{"formula": "Ru2PtNiAl4", "sg": "P4mm", "case": "(110) surface, 6.4 Å film", "xc": "GGA-PBEsol", "remark": "doubtful", "density of states within about 0.2 eV of the Fermi level [states/eV per atom]": 0.529}
{"formula": "Ca2Mg3Au2Ga", "sg": "Cm", "case": "(010) surface, 8.7 Å film", "xc": "SOGGA", "remark": "doubtful", "density of states within about 0.2 eV of the Fermi level [states/eV per atom]": 0.613}
{"formula": "Ir-Pt compound Ir8Pt", "sg": "#139", "case": "(1 0 1) slab, 13.9 Å thick", "xc": "r2SCAN+SOC", "density of states within about 0.2 eV of the Fermi level [states/eV per atom]": 1.066}
{"formula": "Sc-Ru-Ag compound Sc3RuAg2", "sg": "#123", "case": "(1 1 0) slab, 9.2 Å thick", "xc": "TASK", "density of states within about 0.2 eV of the Fermi level [states/eV per atom]": 0.689}
{"formula": "Nb-Ir-Pd compound Nb2IrPd", "case": "(110)-oriented slab, approximately 8 Å thick", "xc": "r²SCAN", "density of states within about 0.2 eV of the Fermi level [states/eV per atom]": 0.825}
{"formula": "U-Ir-Sn compound U2Ir2Sn", "sg": "#127", "case": "(1 0 0) slab, 3.8 Å thick", "xc": "r²SCAN", "density of states within about 0.2 eV of the Fermi level [states/eV per atom]": 1.054, "spin polarisation near the Fermi level [%]": 35.14, "largest spin moment on one atom [μB]": 2.276}
{"formula": "Mg3Y3PtPd2", "sg": "P-62m", "case": "(10-10) surface, 12.6 Å film", "xc": "HSE", "density of states within about 0.2 eV of the Fermi level [states/eV per atom]": 0.673}
{"formula": "La-Bi compound LaBi3", "sg": "#139", "case": "(1 0 0) slab, 11.8 Å thick", "xc": "HSE", "density of states within about 0.2 eV of the Fermi level [states/eV per atom]": 0.448}
{"formula": "Nb-W-Mo compound NbW2Mo4", "sg": "#107", "case": "(1 0 0) slab, 7.9 Å thick", "xc": "r2SCAN+SOC", "density of states within about 0.2 eV of the Fermi level [states/eV per atom]": 1.008}
{"formula": "Ti-Co-Cu compound Ti2Co2Cu", "sg": "#127", "case": "(1 0 0) slab, 13.3 Å thick", "xc": "r2SCAN+rVV10", "density of states within about 0.2 eV of the Fermi level [states/eV per atom]": 0.794}
{"formula": "V-Ir-Ni compound VIr8Ni2", "sg": "#12", "case": "(1 0 0) slab, 6.5 Å thick", "xc": "GGA-PBEsol", "density of states within about 0.2 eV of the Fermi level [states/eV per atom]": 1.076}
{"formula": "Rh-Pd-Zn-Al compound RhPdZnAl", "sg": "#99", "case": "(1 1 0) slab, 4.3 Å thick", "xc": "LDA", "density of states within about 0.2 eV of the Fermi level [states/eV per atom]": 0.405}
{"formula": "Zr-Co-Pd compound Zr4CoPd", "sg": "#124", "case": "(1 1 0) slab, 9.1 Å thick", "xc": "r²SCAN", "density of states within about 0.2 eV of the Fermi level [states/eV per atom]": 1.010}
{"formula": "BaFeP", "sg": "P4/nmm", "case": "(101) surface, 10.6 Å film", "xc": "r²SCAN", "remark": "doubtful: the cell isn't fully relaxed", "density of states within about 0.2 eV of the Fermi level [states/eV per atom]": 0.592, "spin polarisation near the Fermi level [%]": 1.83, "largest spin moment on one atom [μB]": 2.437}
{"formula": "MnCuGa", "sg": "P-6m2", "xc": "r²SCAN", "density of states within about 0.2 eV of the Fermi level [states/eV per atom]": 0.468, "mean Fermi velocity [10⁵ m/s]": 5.604, "spin polarisation near the Fermi level [%]": -51.50, "largest spin moment on one atom [μB]": 3.598}
{"formula": "L21 SnNiRh2", "case": "(1 1 0) slab, 4.3 Å thick", "xc": "optPBE-vdW", "density of states within about 0.2 eV of the Fermi level [states/eV per atom]": 1.341, "spin polarisation near the Fermi level [%]": -44.36, "largest spin moment on one atom [μB]": 0.793}
{"formula": "yttrium telluride YTe2", "sg": "#129", "case": "(1 0 0) slab, 6.6 Å thick", "xc": "HSE", "density of states within about 0.2 eV of the Fermi level [states/eV per atom]": 0.607}
{"formula": "La5RuSn2", "sg": "Pbam", "case": "(010) surface, 6.2 Å film", "xc": "HSE12s", "density of states within about 0.2 eV of the Fermi level [states/eV per atom]": 0.814}
{"formula": "Ti-Zn compound Ti8Zn", "sg": "#139", "case": "(1 0 0) slab, 8.6 Å thick", "xc": "GGA-PBEsol", "density of states within about 0.2 eV of the Fermi level [states/eV per atom]": 1.433}
{"formula": "Ir-In-Al compound Ir5InAl4", "sg": "#123", "case": "(1 1 0) slab, 8.4 Å thick", "xc": "GGA-PBEsol", "density of states within about 0.2 eV of the Fermi level [states/eV per atom]": 0.457}
{"formula": "Sc3Sb2Te", "case": "(010)-oriented slab, thickness ≈ 12 Å, indexed as {110} in the underlying cubic cell", "xc": "r²SCAN", "density of states within about 0.2 eV of the Fermi level [states/eV per atom]": 0.631}
{"formula": "Ta-Ru compound TaRu3", "case": "(0001)-oriented slab, thickness of about 9 Å, with substitution of the outermost Ru by Al", "xc": "GGA-PBEsol", "density of states within about 0.2 eV of the Fermi level [states/eV per atom]": 0.828}
{"formula": "Ba-In-Ga compound BaIn2Ga2", "sg": "#139", "case": "(1 0 0) slab, 4.7 Å thick", "xc": "GGA-PBEsol", "density of states within about 0.2 eV of the Fermi level [states/eV per atom]": 0.801}
{"formula": "Fe-Co-Ni compound Fe3Co2Ni3", "sg": "#99", "xc": "HSE", "density of states within about 0.2 eV of the Fermi level [states/eV per atom]": 0.401, "spin polarisation near the Fermi level [%]": -51.11, "largest spin moment on one atom [μB]": 3.139}